Calculated properties

Compound	Symmetry	Method	Remark	Result	measured
SbTeAt	C2/m	r2SCAN+rVV10	-	calculated minimum direct band gap 1.00 eV; calculated band gap with SOC 0.31 eV; calculated SOC-corrected minimum direct gap 0.31 eV	-
hexagonal hafnium diboride	-	DFT-r2SCAN	metallic, and in good metals electrons carry most of the heat	electron thermal conductivity k_e at room temperature (WF law) 140 W/mK; ratio of bulk modulus to shear modulus 1.02; longitudinal elastic wave velocity (v_l) 7.27 km s⁻¹; S-wave velocity V_S 4.74 km s⁻¹; mean sound speed 5.20 km s⁻¹; Debye temp. 721 K; minimum lattice thermal conductivity 2.0 W/mK	Debye temperature 499 K (calorimetric, low-temperature heat capacity)
GaTeF	Pm	r2SCAN+rVV10	-	pressure derivative of the band gap -90.2 meV/GPa; calculated dE_g/d ln V 1.79 eV; calculated slope of the minimum direct gap vs. ln(V/V_0) 1.24 eV; modulus of hydrostatic compression 19.9 GPa	-
Mo₂BiS₂	P2₁/m	DFT-r2SCAN	-	Bi-6s N(E_F) per eV per Bi atom 0.015; Bi-6p N(E_F) per eV per Bi atom 0.15; Mo-4d N(E_F) per eV per Mo atom 0.78; S-3p N(E_F) per eV per S atom 0.076	-
devitrite (Ca₃Na₂Si₆O₁₆)	-	DFT-r2SCAN	-	elastic tensor component C24 -11.0 GPa; elastic tensor component C25 -0.1 GPa; elastic tensor component C26 9.0 GPa; elastic tensor component C34 -2.1 GPa; elastic tensor component C35 2.1 GPa; elastic tensor component C36 -2.1 GPa	-
HfCoSr₂O₆	P4/mmm	r2SCAN+U	-	magnetization 0.28 T; spin polarization ratio at the Fermi level 100 %	-
barium pentafluoroaluminate (BaAlF₅)	C2/c	DFT-r2SCAN	-	mean Bader charge on barium atoms 1.76 e; mean Bader charge on aluminum atoms 2.64 e; mean Bader charge on fluorine atoms -0.88 e	-
Pd₄MgY	F4̄3m	DFT-r2SCAN	-	reflectance trough wavelength 610 nm; reflectivity at the dip wavelength 58 %	-
AlMgSm₃S₇	P6₃	r2SCAN shifted to the HSE06 gap	-	n_∞ 2.44; high-frequency dielectric constant 5.96; refractive index n (λ = 589 nm) 2.56; Δn(λ → ∞) 0.013; birefringence at 589 nm 0.013; Abbe number V_d 16	-
MgCuSn2P4	I-4	DFT-r2SCAN	-	absorption cross section per unit volume of a small sphere in water from 400 to 700 nm 7.5 μm²/μm³; absorption cross section per unit volume of a small sphere in water from 700 to 1350 nm 11 μm²/μm³	-
Nb2Ni3S8	Pbam	DFT-r2SCAN	-	d_NN(Ni–S) 2.20 Å; d_NN(Nb–S) 2.41 Å	-
AuCs₆Br₂Cl₃	C2/m	r2SCAN+rVV10 shifted to the HSE06 gap	-	direct absorption onset at α = 1 μm⁻¹ 4.12 eV; calculated absorption onset relative to the band gap 0.11 eV; direct absorption onset at α = 10 μm⁻¹ 4.12 eV; direct absorption coefficient at 589 nm 0.00 per μm; photovoltaic efficiency limit of a 0.5 μm film from direct optical transitions 0.0 %	-